Computed values

r2SCAN+U run on Na6MgAl4CrO12 (space group Pc) finished: G = 38 GPa, elastic modulus (E) = 98 GPa
r2SCAN meta-GGA run on FeCo4Ir (space group P4/mmm) finished: G = 110 GPa, elastic modulus (E) = 282 GPa
r2SCAN+rVV10 run on CaGa2Si2As4 (space group R-3m) finished: G = 32 GPa, elastic modulus (E) = 79 GPa
r2SCAN meta-GGA run on CsAuSi2Cl6 (space group Pa-3) finished: G = 5 GPa, elastic modulus (E) = 12 GPa
r2SCAN meta-GGA run on Al4GeC4 (space group P63mc) finished: G = 117 GPa, elastic modulus (E) = 281 GPa
r2SCAN meta-GGA run on YRh(BO3)2 (space group R-3) finished: G = 70 GPa, elastic modulus (E) = 185 GPa
r2SCAN+U run on VO(PO4) (space group C2) finished: G = 52 GPa, elastic modulus (E) = 116 GPa
r2SCAN+rVV10 run on NaLi11P4 (space group Pm-3m) finished: G = 40 GPa, elastic modulus (E) = 93 GPa
r2SCAN meta-GGA run on GdBiFe2O6 (space group P21/m) finished: G = 78 GPa, elastic modulus (E) = 205 GPa
r2SCAN meta-GGA run on Ag2MgGeS4 (space group I-42m) finished: G = 17 GPa, elastic modulus (E) = 47 GPa
r2SCAN+U run on TbBiV2W2O12 (space group P21) finished: G = 66 GPa, elastic modulus (E) = 173 GPa
r2SCAN meta-GGA run on KBaBi (space group F-43m) finished: G = 9 GPa, elastic modulus (E) = 24 GPa